Relaxed structures from a DFT study of an extra F atom in amorphous Ti47N33O20

They can include metastable forms, forms that only their symmetry keeps from distorting, and reference structures, such as a clean host or a free molecule. Many lattices were held, and may come from another functional. Learned potentials proposed many of the starting structures, and made any amorphous part.

A cell of the glass after its guest was taken out (40 N, 24 O and 56 Ti atoms), relaxed in r2SCAN:
120
Lattice="10.7006 -0.3359 0.0496 -0.3339 10.9303 0.0815 0.0476 0.0807 11.099" pbc="T T T"
O 3.598 2.904 0.421
N 2.22 6.671 0.364
Ti 1.677 2.29 0.482
Ti 4.188 7.037 0.515
O 8.239 7.106 0.546
N 9.847 2.52 0.613
N 0.105 8.646 0.826
O 1.423 4.167 1.011
Ti 10.229 4.44 0.999
N 3.386 9.094 1.23
N 9.048 10.56 1.283
N 6.335 3.52 1.399
Ti 6.857 5.784 1.355
Ti 7.204 8.803 1.373
Ti 3.071 0.046 1.662
Ti 6.526 1.234 1.759
N 4.272 5.281 1.759
N 5.803 7.448 1.841
Ti 1.728 8.061 1.888
N 1.269 1.107 2.112
O 8.653 4.963 2.061
Ti 2.348 5.406 2.074
Ti 9.406 6.91 2.206
Ti 0 10.185 2.212
N 6.164 10.225 2.246
N 4.613 1.263 2.273
O 0.414 6.177 2.318
Ti 9.895 1.369 2.367
Ti 4.536 3.214 2.437
Ti 4.774 8.986 2.752
N 8.331 8.577 2.957
N 7.947 1.631 3.123
Ti 7.41 3.625 3.09
O 2.782 3.687 3.331
O 6.5 5.448 3.502
Ti 4.626 6.294 3.472
O 2.573 6.753 3.508
N 0.642 8.752 3.543
Ti 7.653 10.499 3.584
Ti 1.681 2.093 3.795
O -0.049 2.892 3.81
O 3.522 10.101 3.84
O 9.631 10.643 3.863
Ti 7.19 7.241 3.971
N 5.7 3.021 4.235
N 9.307 6.66 4.215
Ti 4.871 0.85 4.291
N 5.344 8.009 4.428
Ti 0.667 6.853 4.465
Ti 9.567 8.618 4.657
N 1.6 0.371 4.771
O 6.652 0.124 4.926
Ti 2.007 9.543 4.981
Ti 3.826 3.297 5.145
N 8.312 3.858 5.079
Ti 7.459 2.043 5.199
O 4.338 5.316 5.2
Ti 10.534 -0.056 5.749
Ti 10.1 3.063 5.687
Ti 6.285 4.548 5.733
O 0.145 5.357 5.689
O 1.893 2.88 5.806
Ti 8.863 5.58 5.755
N 7.176 6.617 5.926
N 1.254 7.927 6.001
N 9.053 1.212 6.075
N 4.471 1.53 6.096
Ti 5.775 7.891 6.295
Ti 2.495 1.011 6.429
Ti 7.463 10.33 6.502
N 9.323 9.22 6.643
O 2.855 9.998 6.717
O 6.764 2.843 6.897
Ti 3.898 5.419 7.12
O 4.133 7.37 7.23
O 5.633 9.677 7.206
N 0.742 0.698 7.395
Ti 8.463 7.634 7.535
Ti 4.564 0.102 7.556
Ti 2.299 7.719 7.581
Ti 4.917 2.888 7.718
N 10.565 3.193 7.65
Ti 2.026 3.509 7.732
N 5.703 4.975 7.756
Ti 0.044 5.491 7.825
N 2.09 5.617 7.946
N 8.797 5.618 7.885
Ti 9.598 1.214 8.044
O 7.838 -0.054 8.252
N 3.243 1.737 8.304
Ti 7.433 4.162 8.334
Ti -0.072 9.697 8.27
O 6.77 7.694 8.419
N 1.753 8.885 9.117
Ti 1.477 1.148 9.243
Ti 6.756 1.246 9.213
N 8.479 2.401 9.22
N 9.663 7.823 9.237
Ti 6.071 9.373 9.226
Ti 5.675 6.314 9.267
N 5.154 -0.067 9.628
N 9.931 10.621 9.643
N 5.75 2.901 9.691
N 1.577 3.152 9.703
Ti 10.291 3.243 9.704
Ti 8.878 6.064 9.983
O 4.728 8.085 9.984
Ti 4.143 1.604 10.054
N 0.056 5.611 10.06
Ti 1.989 5.106 10.161
N 6.993 5.205 10.232
Ti 0.788 7.645 10.335
Ti 3.257 9.733 10.361
O 7.35 9.395 10.594
Ti 9.301 0.922 10.803
Ti 9.386 9.104 10.835
N 2.565 0.511 10.888
Ti 7.65 3.336 10.862
Ti 5.088 4.263 11.042
O 7.322 1.237 11.133

A cell of the glass with one added F atom (1 F, 40 N, 24 O and 56 Ti atoms), relaxed in r2SCAN:
121
Lattice="10.646 -0.0632 -0.068 -0.0619 10.9038 0.0341 -0.0683 0.033 10.945" pbc="T T T"
Ti 9.812 8.906 0.164
Ti 1.35 0.05 0.251
Ti 5.393 4.064 0.427
O 9.535 2.158 0.456
Ti 5.562 0.336 0.669
N 1.312 9.007 0.75
O 1.03 4.573 0.871
F 7.34 3.063 1.123
O 3.449 7.246 1.085
Ti 3.49 2.148 1.176
N 3.41 0.195 1.421
N 6.523 5.638 1.429
Ti 1.341 7.033 1.365
Ti 5.306 7.232 1.431
N 5.453 9.268 1.421
Ti 0.668 2.621 1.469
Ti 8.691 6.391 1.57
O 8.926 9.982 1.61
Ti 3.111 9.14 1.763
Ti 2.81 4.608 1.925
N 10.204 7.608 1.925
N 0.459 0.624 1.97
N 6.891 0.587 2.228
Ti 9.066 0.967 2.184
N 4.662 3.598 2.27
Ti 7.167 9.517 2.435
Ti 0.102 9.6 2.636
Ti 6.276 2.376 2.661
N 2.235 2.732 2.757
O 7.848 7.685 2.849
O 10.013 2.772 3.035
O 2.047 6.109 3
Ti 2.15 0.631 3.079
O 9.229 5.428 3.243
Ti 4.819 10.851 3.22
Ti 5.62 5.149 3.273
O 5.175 7.138 3.462
O 7.084 3.847 3.57
N 3.091 9.653 3.741
O 9.176 0.143 3.932
Ti 9.718 7.237 3.906
Ti 3.896 2.742 4.035
Ti 1.974 7.842 4.098
Ti 8.843 3.736 4.223
N 6.325 9.606 4.213
Ti 0.963 2.88 4.252
N 5.564 1.669 4.469
Ti 6.928 7.472 4.547
Ti 7.297 0.606 4.56
N 0.415 8.99 4.588
Ti 2.568 5.325 4.772
N 1.107 1.058 4.917
N 4.425 4.444 5.004
Ti 4.515 8.749 4.992
N 6.766 5.645 5.149
O 0.656 6.509 5.135
Ti 6.308 3.567 5.493
N 3.263 7.161 5.465
N 8.583 7.741 5.518
Ti 1.863 10.278 5.545
N 8.287 2.084 5.562
Ti 9.784 0.552 5.771
N 1.686 3.898 5.857
O 3.437 2.036 5.984
N 9.43 4.408 6.005
Ti 4.928 6.158 5.988
O 3.934 10.173 6.166
N 5.855 7.952 6.294
Ti 10.364 8.275 6.345
Ti 5.104 1.113 6.439
O 6.73 0.111 6.542
Ti 0.389 5.348 6.632
Ti 8.187 5.867 6.585
Ti 7.411 9.242 6.571
Ti 1.569 2.083 6.719
Ti 3.733 3.829 6.881
Ti 8.935 2.817 7.189
N 9.31 9.908 7.178
O 2.113 0.3 7.348
N 5.602 2.858 7.349
Ti 2.665 6.988 7.418
N 10.486 1.57 7.483
N 9.864 6.573 7.6
N 1.444 8.688 7.597
N 4.371 5.709 7.934
Ti 3.395 9.883 8.032
Ti 0.398 10.423 8.124
Ti 6.103 4.649 8.158
O 4.636 0.58 8.34
O 1.512 5.413 8.265
Ti 5.627 7.546 8.259
O 2.634 2.962 8.372
N 7.277 6.261 8.386
N 7.096 9.021 8.512
Ti 8.593 7.696 8.789
N 3.623 8.126 8.833
N 8.266 1.944 8.909
Ti 8.22 10.776 8.951
Ti 6.164 1.883 9.179
O 10.238 3.83 9.231
Ti 3.177 1.472 9.442
Ti 10.311 1.777 9.521
Ti -0.054 5.881 9.518
O 10.399 7.86 9.654
Ti 1.729 8.505 9.707
O 2.432 10.468 9.696
N 6.621 3.921 9.855
N 10.102 10.681 9.947
Ti 1.783 4.077 9.978
Ti 3.799 6.356 10.008
N 6.751 0.109 10.165
Ti 8.482 3.461 10.329
N 5.487 7.35 10.336
Ti 7.001 6.02 10.418
O 1.681 6.616 10.375
Ti 6.582 8.994 10.458
N 4.734 2.02 10.584
N 1.644 2.108 10.709
N 3.475 4.504 10.893
O 8.955 5.308 10.864
N 8.081 7.761 10.877

A cell of the glass after its guest was taken out (40 N, 24 O and 56 Ti atoms), relaxed in r2SCAN:
120
Lattice="10.646 -0.0632 -0.068 -0.0619 10.9038 0.0341 -0.0683 0.033 10.945" pbc="T T T"
Ti 9.815 8.898 0.178
Ti 1.332 0.045 0.251
Ti 5.327 3.978 0.403
O 9.416 2.246 0.5
Ti 5.588 0.406 0.67
N 1.318 9.007 0.752
O 1.006 4.565 0.875
O 3.472 7.242 1.097
Ti 3.441 2.133 1.166
N 3.396 0.191 1.428
N 6.523 5.593 1.431
Ti 1.347 7.048 1.377
Ti 5.33 7.239 1.439
N 5.472 9.294 1.423
Ti 0.628 2.628 1.468
Ti 8.716 6.407 1.558
O 8.918 9.99 1.595
Ti 3.109 9.142 1.767
Ti 2.79 4.606 1.909
N 10.206 7.633 1.934
N 0.438 0.637 1.953
N 6.92 0.629 2.232
Ti 9.056 0.982 2.181
N 4.621 3.608 2.269
Ti 7.177 9.546 2.438
Ti 6.231 2.382 2.668
Ti 0.075 9.619 2.654
N 2.21 2.717 2.751
O 7.842 7.688 2.827
O 2.054 6.107 3.007
Ti 2.131 0.619 3.078
O 10.012 2.774 3.056
O 9.258 5.44 3.233
Ti 4.821 10.836 3.22
Ti 5.647 5.138 3.265
O 7.122 3.825 3.483
O 5.183 7.129 3.459
N 3.099 9.649 3.757
O 9.162 0.142 3.928
Ti 9.726 7.248 3.914
Ti 3.891 2.738 4.026
Ti 1.984 7.851 4.106
Ti 8.854 3.783 4.229
N 6.328 9.593 4.22
Ti 0.96 2.878 4.254
N 5.554 1.658 4.457
Ti 6.939 7.466 4.533
Ti 7.285 0.59 4.589
N 0.417 9 4.597
Ti 2.575 5.325 4.778
N 1.107 1.055 4.918
N 4.431 4.436 4.999
Ti 4.538 8.744 4.992
N 6.796 5.615 5.108
O 0.668 6.519 5.142
Ti 6.333 3.533 5.477
N 3.284 7.148 5.466
N 8.586 7.746 5.518
N 8.273 2.095 5.551
Ti 1.868 10.277 5.556
Ti 9.778 0.561 5.769
N 1.687 3.904 5.859
O 3.439 2.039 5.986
N 9.431 4.425 6.012
Ti 4.957 6.137 5.991
O 3.942 10.162 6.172
N 5.878 7.924 6.297
Ti 10.359 8.293 6.354
Ti 5.1 1.112 6.452
O 6.721 0.104 6.55
Ti 0.39 5.363 6.639
Ti 8.17 5.857 6.602
Ti 7.418 9.234 6.57
Ti 1.569 2.086 6.714
Ti 3.751 3.827 6.881
Ti 8.942 2.818 7.177
N 9.311 9.922 7.181
O 2.125 0.314 7.36
N 5.617 2.852 7.356
Ti 2.687 6.983 7.415
N 10.494 1.564 7.49
N 9.859 6.579 7.602
N 1.457 8.7 7.591
N 4.383 5.698 7.94
Ti 3.394 9.872 8.033
Ti 0.402 10.436 8.129
Ti 6.104 4.626 8.203
O 4.631 0.576 8.341
O 1.526 5.439 8.262
Ti 5.633 7.525 8.27
O 2.629 2.974 8.364
N 7.285 6.235 8.421
N 7.105 9.007 8.516
Ti 8.585 7.681 8.811
N 3.629 8.119 8.836
N 8.277 1.926 8.885
Ti 8.228 10.772 8.941
Ti 6.171 1.868 9.207
O 10.29 3.83 9.181
Ti 3.144 1.459 9.412
Ti 10.318 1.767 9.512
Ti -0.04 5.899 9.523
O 10.402 7.874 9.645
Ti 1.73 8.501 9.705
O 2.416 10.454 9.695
N 6.662 3.872 9.95
Ti 1.766 4.069 9.961
Ti 3.796 6.366 10.014
N 10.092 10.681 9.956
N 6.744 0.111 10.152
Ti 8.531 3.508 10.208
N 5.491 7.341 10.346
O 1.684 6.625 10.39
N 4.665 2.021 10.55
Ti 6.991 6 10.452
Ti 6.575 8.997 10.469
N 1.61 2.104 10.699
O 8.987 5.328 10.822
N 3.436 4.518 10.897
N 8.078 7.756 10.882

A cell of the glass after its guest was taken out (40 N, 24 O and 56 Ti atoms), relaxed in r2SCAN:
120
Lattice="10.646 -0.0632 -0.068 -0.0619 10.9038 0.0341 -0.0683 0.033 10.945" pbc="T T T"
Ti 1.336 0.031 0.262
Ti 9.963 8.797 0.302
O 9.437 2.308 0.395
Ti 5.324 3.934 0.384
Ti 5.509 0.401 0.676
Ti 8.379 0.678 0.688
N 1.457 8.959 0.684
O 1.008 4.532 0.882
Ti 3.394 2.134 1.15
O 3.487 7.144 1.135
N 3.377 0.19 1.446
N 6.518 5.553 1.417
Ti 1.349 7.052 1.387
N 5.418 9.262 1.417
Ti 0.564 2.582 1.537
Ti 8.882 6.52 1.508
Ti 5.341 7.177 1.457
O 8.817 9.919 1.542
Ti 3.187 9.109 1.735
Ti 2.788 4.603 1.907
N 0.471 0.532 2
N 10.308 7.88 2.176
N 6.965 0.607 2.271
N 4.613 3.589 2.263
Ti 7.09 9.504 2.475
Ti 6.211 2.36 2.603
N 2.201 2.676 2.757
O 7.852 7.692 2.843
O 2 6.08 3.025
Ti 10.271 9.88 2.988
Ti 2.12 0.594 3.085
O 10.101 2.978 3.091
Ti 5.682 5.093 3.248
O 9.316 5.528 3.221
Ti 4.79 10.847 3.197
O 7.208 3.736 3.414
O 5.205 7.06 3.478
N 3.046 9.664 3.752
Ti 3.9 2.737 4.027
Ti 9.785 7.235 4.009
Ti 1.938 7.891 4.073
Ti 8.913 3.915 4.215
N 6.199 9.57 4.189
O 8.943 10.618 4.156
Ti 0.994 2.872 4.283
N 5.539 1.633 4.417
Ti 6.954 7.432 4.539
Ti 7.278 0.586 4.553
N 0.409 9.023 4.717
Ti 2.546 5.344 4.794
N 1.063 1.029 4.957
N 4.428 4.431 4.987
Ti 4.503 8.742 4.986
N 6.848 5.563 5.089
O 0.667 6.519 5.215
N 8.298 2.08 5.447
Ti 6.382 3.476 5.416
N 3.271 7.151 5.427
N 8.588 7.751 5.549
Ti 1.885 10.26 5.646
Ti 9.823 0.536 5.792
N 1.688 3.91 5.891
Ti 4.96 6.136 5.946
O 3.438 2.032 5.979
N 9.448 4.439 6.042
O 3.944 10.154 6.187
N 5.882 7.913 6.284
Ti 10.366 8.306 6.446
O 6.747 0.079 6.461
Ti 5.103 1.113 6.451
Ti 8.194 5.875 6.632
Ti 7.415 9.187 6.634
Ti 0.413 5.358 6.741
Ti 1.573 2.108 6.769
Ti 3.769 3.824 6.875
Ti 8.912 2.816 7.125
N 9.315 9.91 7.234
N 5.657 2.844 7.325
O 2.157 0.373 7.447
Ti 2.724 6.973 7.397
N 10.471 1.568 7.485
N 1.533 8.774 7.538
N 9.86 6.592 7.649
N 4.404 5.689 7.913
Ti 3.417 9.869 8.057
Ti 6.135 4.639 8.153
Ti 0.401 10.448 8.206
O 1.562 5.492 8.315
Ti 5.644 7.506 8.266
O 4.705 0.555 8.354
O 2.649 3 8.379
N 7.309 6.256 8.437
N 7.052 9.058 8.563
N 8.266 1.931 8.849
Ti 8.603 7.729 8.827
N 3.656 8.101 8.835
Ti 8.269 10.806 8.925
O 10.328 3.891 9.135
Ti 6.173 1.912 9.199
Ti 3.114 1.439 9.386
Ti 10.365 1.84 9.5
O 10.464 8.086 9.52
Ti -0.08 5.992 9.675
Ti 1.776 8.477 9.7
O 2.449 10.432 9.718
N 6.625 3.911 9.903
Ti 1.743 4.118 9.989
Ti 3.812 6.35 9.999
Ti 8.515 3.572 10.07
N 10.048 10.763 10.068
N 6.905 0.17 10.309
O 1.707 6.622 10.42
N 5.507 7.328 10.351
N 4.627 2.005 10.534
Ti 7.014 5.994 10.483
Ti 6.602 8.957 10.49
N 1.593 2.11 10.709
O 8.977 5.314 10.833
N 3.442 4.503 10.894
N 8.139 7.758 10.897

A cell of the glass after its guest was taken out (40 N, 24 O and 56 Ti atoms), relaxed in r2SCAN:
120
Lattice="10.646 -0.0632 -0.068 -0.0619 10.9038 0.0341 -0.0683 0.033 10.945" pbc="T T T"
Ti 1.326 0.049 0.289
Ti 9.851 8.931 0.252
O 9.619 2.123 0.437
Ti 5.439 4.055 0.478
Ti 5.563 0.363 0.739
N 1.42 9.008 0.714
O 1.039 4.602 0.88
O 3.466 7.213 1.125
Ti 3.467 2.182 1.225
O 7.449 2.985 1.242
Ti 1.349 7.09 1.387
Ti 5.319 7.233 1.44
N 5.45 9.26 1.424
N 3.429 0.229 1.493
Ti 0.686 2.653 1.497
N 6.537 5.629 1.478
Ti 8.694 6.476 1.544
O 8.813 10.094 1.566
Ti 3.168 9.154 1.779
Ti 2.829 4.663 1.911
N 0.451 0.645 2.013
N 10.229 7.771 2.009
Ti 8.892 1.182 2.128
N 6.822 0.583 2.344
N 4.678 3.599 2.308
Ti 7.12 9.541 2.485
Ti 6.341 2.466 2.644
O 7.846 7.723 2.841
Ti 10.436 9.771 2.802
N 2.195 2.815 2.864
O 9.898 2.776 3.05
O 2.02 6.13 3.018
Ti 2.124 0.688 3.113
O 9.219 5.444 3.164
Ti 4.844 0.011 3.296
Ti 5.624 5.153 3.264
O 5.187 7.147 3.514
N 3.101 9.648 3.759
O 9.16 0.078 3.874
Ti 9.753 7.191 3.916
Ti 3.916 2.757 4.077
Ti 1.957 7.891 4.108
Ti 8.632 3.862 4.228
Ti 0.827 2.921 4.294
N 6.325 9.622 4.279
Ti 7.296 0.653 4.549
N 5.549 1.675 4.499
Ti 6.955 7.384 4.524
N 0.393 9.034 4.669
Ti 2.568 5.342 4.763
N 1.055 1.095 4.938
N 6.938 5.43 4.928
N 4.412 4.445 5.019
Ti 4.532 8.717 5.007
O 0.644 6.506 5.15
Ti 6.317 3.465 5.482
N 3.265 7.142 5.479
N 8.6 7.696 5.513
N 8.272 2.067 5.592
Ti 1.875 10.304 5.551
Ti 9.789 0.533 5.765
N 1.69 3.901 5.857
O 3.436 2.014 6.002
N 9.46 4.377 6.004
Ti 4.971 6.108 5.964
O 3.958 10.132 6.2
N 5.925 7.848 6.262
Ti 10.353 8.268 6.388
Ti 5.107 1.084 6.502
Ti 7.413 9.226 6.545
O 6.739 0.106 6.583
Ti 8.181 5.823 6.573
Ti 1.57 2.087 6.735
Ti 0.392 5.353 6.666
Ti 3.732 3.812 6.888
Ti 8.922 2.809 7.196
N 9.305 9.908 7.179
O 2.108 0.302 7.344
N 5.605 2.832 7.366
Ti 2.686 6.981 7.416
N 10.469 1.556 7.485
N 9.856 6.553 7.626
N 1.45 8.696 7.597
N 4.383 5.695 7.925
Ti 3.377 9.883 8.054
Ti 0.394 10.428 8.139
Ti 6.109 4.634 8.159
O 1.527 5.42 8.284
Ti 5.647 7.521 8.252
O 4.621 0.575 8.382
O 2.638 2.956 8.395
N 7.298 6.239 8.402
N 7.107 9.01 8.51
Ti 8.601 7.685 8.82
N 3.636 8.122 8.834
Ti 8.214 10.79 8.941
N 8.273 1.979 8.965
Ti 6.152 1.874 9.224
O 10.308 3.822 9.309
Ti 3.172 1.485 9.493
Ti 10.316 1.8 9.522
Ti -0.048 5.872 9.579
O 10.404 7.902 9.676
Ti 1.74 8.49 9.715
O 2.401 10.492 9.698
N 6.605 3.918 9.871
N 10.109 10.698 9.946
Ti 1.784 4.086 9.996
Ti 3.819 6.349 10.014
N 6.741 0.116 10.195
N 5.5 7.352 10.343
Ti 7 6.01 10.431
O 1.7 6.621 10.395
Ti 8.386 3.449 10.517
Ti 6.594 9.005 10.465
N 4.726 2.016 10.633
N 1.667 2.115 10.756
N 3.506 4.516 10.924
O 8.934 5.299 10.867
N 8.101 7.784 10.886

A cell of the glass with one added F atom (1 F, 40 N, 24 O and 56 Ti atoms), relaxed in r2SCAN:
121
Lattice="10.646 -0.0632 -0.068 -0.0619 10.9038 0.0341 -0.0683 0.033 10.945" pbc="T T T"
Ti 9.918 8.94 0.241
Ti 1.382 0.032 0.284
O 9.61 2.159 0.403
Ti 5.48 4.044 0.463
Ti 5.363 0.225 0.707
N 1.51 8.987 0.697
Ti 8.101 0.88 0.874
O 1.092 4.508 0.904
O 7.328 2.767 1.024
O 3.443 7.111 1.143
Ti 3.465 2.192 1.169
N 5.325 9.174 1.236
N 6.658 5.637 1.438
Ti 1.359 7.105 1.413
Ti 5.313 7.155 1.385
N 3.416 0.243 1.549
Ti 0.645 2.592 1.544
Ti 8.522 6.644 1.512
O 8.675 10.014 1.501
Ti 3.242 9.137 1.782
Ti 2.879 4.68 1.923
N 0.544 0.531 2.028
N 10.262 7.816 1.997
N 6.671 0.507 2.291
N 4.701 3.616 2.296
Ti 6.931 9.408 2.447
Ti 6.315 2.437 2.608
N 2.261 2.718 2.769
Ti 10.205 9.857 2.84
O 10.159 3.036 3.047
O 1.986 6.124 3.038
O 7.977 7.812 3.024
Ti 2.13 0.629 3.129
Ti 5.726 5.171 3.292
F 9.279 5.532 3.288
Ti 4.799 0.13 3.361
O 5.317 7.169 3.411
O 7.209 3.839 3.583
N 3.067 9.711 3.797
Ti 3.905 2.805 4.048
Ti 9.793 7.387 4.001
Ti 1.947 7.939 4.117
O 8.965 10.731 4.069
N 6.151 9.642 4.203
Ti 1.041 2.931 4.288
Ti 8.919 3.58 4.336
Ti 7.288 0.572 4.492
N 5.595 1.746 4.501
Ti 6.946 7.505 4.647
N 0.371 9.103 4.669
Ti 2.597 5.376 4.768
N 1.109 1.083 4.983
N 4.45 4.497 5.008
Ti 4.49 8.782 5.026
N 6.806 5.67 5.178
O 0.639 6.584 5.198
N 3.283 7.18 5.431
N 8.412 2.021 5.485
Ti 6.295 3.604 5.475
N 8.607 7.78 5.617
Ti 1.933 10.303 5.664
Ti 9.904 0.491 5.755
N 1.728 3.94 5.894
O 3.468 2.069 6.016
Ti 4.939 6.192 5.99
N 9.462 4.386 6.05
O 3.964 10.225 6.215
N 5.868 7.998 6.325
Ti 10.421 8.283 6.433
O 6.789 0.133 6.461
Ti 5.136 1.153 6.479
Ti 8.243 5.874 6.609
Ti 0.443 5.356 6.671
Ti 7.429 9.262 6.675
Ti 1.597 2.126 6.779
Ti 3.779 3.853 6.904
Ti 8.946 2.77 7.183
N 5.667 2.879 7.349
N 9.34 9.88 7.29
Ti 2.69 7.039 7.395
O 2.197 0.406 7.521
N 10.497 1.549 7.486
N 9.905 6.593 7.645
N 1.548 8.796 7.588
N 4.407 5.73 7.928
Ti 6.157 4.684 8.131
Ti 3.451 9.879 8.089
Ti 0.423 10.465 8.179
O 1.559 5.481 8.291
Ti 5.64 7.578 8.283
O 4.752 0.585 8.373
O 2.664 3.023 8.401
N 7.315 6.323 8.355
N 7.059 9.108 8.582
Ti 8.636 7.776 8.81
N 8.298 1.97 8.925
N 3.66 8.106 8.88
Ti 8.302 10.809 8.985
Ti 6.187 1.945 9.209
O 10.332 3.857 9.258
Ti 3.182 1.475 9.409
Ti 10.404 1.831 9.524
Ti -0.049 5.92 9.536
O 10.466 7.921 9.675
Ti 1.804 8.482 9.741
N 6.647 3.961 9.825
O 2.638 10.454 9.831
Ti 1.808 4.109 10.037
Ti 3.813 6.329 9.985
N 10.177 10.732 10.021
N 5.546 7.292 10.323
N 6.89 0.205 10.371
Ti 8.49 3.503 10.361
Ti 7.077 5.99 10.375
O 1.677 6.579 10.425
Ti 6.64 8.978 10.516
N 4.719 2.009 10.595
N 1.689 2.101 10.734
N 8.178 7.758 10.826
N 3.549 4.489 10.905
O 9.01 5.342 10.883

A cell of the glass after its guest was taken out (40 N, 24 O and 56 Ti atoms), relaxed in r2SCAN:
120
Lattice="10.646 -0.0632 -0.068 -0.0619 10.9038 0.0341 -0.0683 0.033 10.945" pbc="T T T"
Ti 9.926 8.949 0.222
Ti 1.399 0.048 0.313
O 9.612 2.171 0.425
Ti 5.499 4.047 0.462
Ti 5.367 0.234 0.713
N 1.487 8.987 0.717
Ti 8.109 0.867 0.883
O 1.106 4.546 0.902
O 7.319 2.758 1.011
O 3.444 7.135 1.112
Ti 3.46 2.207 1.151
N 5.305 9.188 1.245
N 6.672 5.637 1.42
Ti 8.474 6.696 1.438
Ti 1.354 7.074 1.401
Ti 5.321 7.162 1.379
N 3.409 0.254 1.547
Ti 0.647 2.648 1.547
O 8.68 9.988 1.502
Ti 3.225 9.143 1.789
Ti 2.908 4.686 1.923
N 0.543 0.573 2.04
N 10.253 7.729 1.979
N 6.676 0.498 2.292
N 4.73 3.61 2.296
Ti 6.939 9.38 2.444
Ti 6.355 2.445 2.635
N 2.269 2.746 2.77
Ti 10.233 9.869 2.803
O 10.174 3.231 3.035
O 2.024 6.138 3.02
Ti 2.136 0.659 3.137
O 7.995 7.753 3.052
Ti 4.806 0.129 3.349
Ti 5.758 5.18 3.275
O 5.321 7.166 3.403
O 7.271 3.866 3.587
N 3.054 9.729 3.796
Ti 3.917 2.809 4.041
Ti 9.78 7.527 4.016
Ti 1.932 7.939 4.121
O 8.97 10.706 4.058
N 6.152 9.628 4.198
Ti 1.032 2.951 4.287
Ti 8.908 3.41 4.424
Ti 7.301 0.548 4.485
N 5.607 1.751 4.503
Ti 6.932 7.512 4.668
N 0.378 9.125 4.715
Ti 2.583 5.381 4.764
N 1.116 1.093 4.986
N 4.433 4.509 4.992
Ti 4.472 8.784 5.013
O 0.554 6.537 5.097
N 6.779 5.677 5.186
N 3.258 7.187 5.43
Ti 6.26 3.633 5.479
N 8.469 1.906 5.552
N 8.583 7.784 5.644
Ti 1.937 10.307 5.663
Ti 9.934 0.425 5.764
N 1.73 3.936 5.891
O 3.459 2.071 6.007
Ti 4.914 6.2 5.982
N 9.455 4.341 6.053
O 3.957 10.22 6.218
N 5.837 8.012 6.331
O 6.766 0.123 6.454
Ti 5.125 1.155 6.463
Ti 10.431 8.259 6.473
Ti 8.246 5.852 6.58
Ti 0.447 5.353 6.658
Ti 7.397 9.273 6.687
Ti 1.59 2.121 6.776
Ti 3.753 3.863 6.899
Ti 9.012 2.732 7.231
N 5.652 2.885 7.335
N 9.34 9.818 7.347
Ti 2.671 7.038 7.396
O 2.206 0.406 7.528
N 10.52 1.494 7.527
N 9.902 6.583 7.631
N 1.553 8.797 7.607
N 4.394 5.729 7.921
Ti 6.146 4.69 8.115
Ti 3.452 9.878 8.093
Ti 0.435 10.453 8.212
O 1.55 5.468 8.282
N 7.304 6.339 8.317
Ti 5.634 7.588 8.283
O 4.753 0.59 8.368
O 2.664 3.022 8.399
N 7.03 9.114 8.588
Ti 8.645 7.808 8.778
N 8.304 1.957 8.95
N 3.659 8.101 8.879
Ti 8.309 10.803 9.006
Ti 6.181 1.944 9.206
O 10.314 3.847 9.251
Ti 3.18 1.468 9.401
Ti -0.058 5.923 9.512
Ti 10.43 1.825 9.565
O 10.48 7.918 9.656
N 6.647 3.958 9.803
Ti 1.814 8.482 9.757
O 2.632 10.448 9.838
Ti 1.815 4.116 10.033
Ti 3.819 6.328 9.996
N 10.184 10.74 10.052
Ti 7.067 5.982 10.327
N 5.552 7.297 10.316
N 6.887 0.202 10.378
Ti 8.484 3.503 10.366
O 1.678 6.574 10.412
Ti 6.637 8.974 10.535
N 4.72 2.006 10.59
N 1.687 2.121 10.741
N 8.193 7.769 10.773
N 3.557 4.482 10.905
O 8.996 5.353 10.864
